DFT results

MoW3Ir2Ni2 (Fmm2)
functional: PBEsol
volume: 13.9 Å³ per atom

ordered Mg0.25Cd0.25Zn0.5S (P-42m), +2% biaxial strain in the (001) plane, other dimensions held
functional: PBEsol
remark: without LO-TO splitting
top optical phonon: 330 cm⁻¹

P4Se3O4 (Amm2)
functional: r2SCAN
energy of formation: -0.58 eV per atom

Cs3SO4F (P-43m)
functional: LDA
volume: 21.2 Å³ per atom

La2GeMoO8 (I-4)
functional: r2SCAN
lattice constant a: 5.292 Å
lattice constant c: 11.70 Å
density: 5.821 g/cm³
mean distance to the nearest neighbour: 1.899 Å
shortest distance from Ge to its first shell of neighbours: 1.782 Å
longest distance from Ge to its first shell of neighbours: 1.782 Å

PbAgSb (F-43m)
functional: LDA
volume: 25.8 Å³ per atom

AlAgZr (I4mm)
functional: MACE-MPA-0 (machine-learned potential)
energy of formation: -0.27 eV per atom

Sn2MoS6 (R-3)
functional: rVV10+SOC
calculated band gap: 0.00 eV

CsHSe (Ama2)
functional: PBEsol
static permittivity: 6.6

NiBaGe (P4/nmm)
functional: HSE06
remark: doubtful: it includes the strain energy of another functional's geometry
energy of formation: -0.46 eV per atom

Al3NP2 (P-4m2)
functional: PET-MAD-S 1.6 (machine-learned potential)
lowest optical phonon at the zone centre (negative if imaginary): 107.4 cm⁻¹
mean lattice thermal conductivity at 300 K: 40.64 W/(m K)
lattice thermal conductivity across the c axis at 300 K: 44.95 W/(m K)
lattice thermal conductivity along the c axis at 300 K: 32.03 W/(m K)
mean lattice thermal conductivity at 300 K with a single isotope of each element: 40.65 W/(m K)

ScBiSbInO6 (R3), at 6 GPa
functional: PBEsol
static permittivity: 35.9

ordered Sr0.5Ca0.5Mg (C2/m)
functional: HSE06
volume: 34.6 Å³ per atom

ScZnSe2 (R-3m), on the lattice of MgScSe2
functional: r2SCAN
resistivity times mean free path, ρλ (in the basal plane): 25.10 10⁻¹⁶ Ω m²
resistivity times mean free path, ρλ (along c): 18.10 10⁻¹⁶ Ω m²

GePTe3 (R-3), -1.5% biaxial strain in the (0001) plane
functional: r2SCAN+D3(BJ)
remark: doubtful: it relaxed to a cell whose proportions differ from the given one's by over 8%
lowest optical phonon at the zone centre (negative if imaginary): 26.68 cm⁻¹

K2CsP (Fm-3m)
functional: PBEsol
shear modulus (Hill average): 8.79 GPa
Young's modulus (Hill average): 22.55 GPa
elastic constant C11: 26.49 GPa
elastic constant C12: 12.68 GPa
elastic constant C44: 10.34 GPa